We ran DFT-HSE06 on monoclinic Ba2 Ge1 O2 S2(010) surface (#11) (15.3 Å thick film) and found that its IP is 6.3 eV.

When wolframite nickel tungsten oxide(110) surface (7.1 Å thick film) is calculated with DFT-r2SCAN (remark: not the ground state), the specific surface energy is 1.0 J m⁻².

When SbP (P-1) is calculated with r2SCAN+D3(BJ), the average DOS within approximately ±0.2 eV of the Fermi level is 0.170 states/eV per atom and the mean Fermi velocity ⟨vF⟩ is 10.01 10⁵ m/s.

We ran AM05 on tetragonal Ag2 Ca3 Pd1 (#123) and found that its average DOS within approximately ±0.4 eV of the Fermi level is 0.553 states/eV per atom.

We ran BEEF-vdW on tetragonal Ir2 Ni1 O6 (#136) and found that its average DOS within approximately ±0.4 eV of the Fermi level is 0.563 states/eV per atom, its spin polarization near the Fermi level is 21.04 % and its largest on-site spin moment is 1.045 Bohr magnetons.

When Au incorporated on the Fe sublattice (AuFe) (12-fold site) in ε-Fe5Al8 (1 of 10 replaced) is calculated with GAM (remark: doubtful: it includes the strain energy of another functional's geometry), the substitution energy E_sub is 1.4 eV.

We ran HISS on a sheet of trigonal S1 Se1 Sn1 Zn1 (#156) (2-layer) (remark: doubtful) and found that its IP is 5.5 eV.

We ran SevenNet-l3i5 (machine-learned potential) on hexagonal Lu1 Pb1 Pd1 (#189) and found that its bulk modulus B0 is 85 GPa.

When Si substituting for C (site 3 of 3) in Ti5RuAlC3 (R3m) (1 in 12) is calculated with DFT-r2SCAN, the unit-cell parameter a is 3.072 Å, the lattice constant c is 47.51 Å, the avg. dopant–NN distance (6 neighbors) is 2.315 Å and the per-atom volume change ΔV/V0 is 2.598 %.

When hexagonal Al3 Au7 (#186) is calculated with DFT (LDA), the average DOS within approximately ±0.4 eV of the Fermi level is 0.280 states/eV per atom.

When the (11-20) surface of Cd3Hg2STe4 (R3m) (4.5 Å film) is calculated with EV93, the calculated smallest direct gap is 1.845 eV.

We ran DFT-HSE06 on Se substituting for Ir in IrO2 (Pa-3) (12.5% Se) and found that its average DOS within approximately ±0.4 eV of the Fermi level is 0.326 states/eV per atom.

We ran TM on trigonal Mg2 Pd2 Sc1(10-10) surface (#164) (11.7 Å thick film) (remark: doubtful: it includes the strain energy of another functional's geometry) and found that its specific surface energy is 1.5 J m⁻².

When monoclinic Al5 Cu3(100) surface (#12) (13.9 Å thick film) is calculated with PET-OMat-S (machine-learned potential), the specific surface energy is 1.1 J m⁻².

We ran DFT-PBEsol on a neutral vacancy on the O sublattice (VO) (next to 1 Nb and 2 Ni) in tetragonal Nb1 Ni1 O4 (#109) (simulation box of 36 atoms) (remark: doubtful: the moment doesn't fit the electron count, so bands are partly filled on this k-mesh) and found that its total magnetic moment per cell is 7.396 Bohr magnetons and its largest on-site spin moment is 1.139 Bohr magnetons.

When Si incorporated on the Cu sublattice (SiCu) in tetragonal copper indium ditelluride (#122) (1 of 8 replaced) is calculated with DFT-PBEsol, the substitution energy E_sub is 2.4 eV.